Computed values

Formula; Symmetry; System; Theory; Net spin moment of the cell [μB]; Largest spin moment on one atom [μB]
O1-NiO2; P-3m1; Ir substituting for Ni, 1 in 9; TASK; 1; 0.641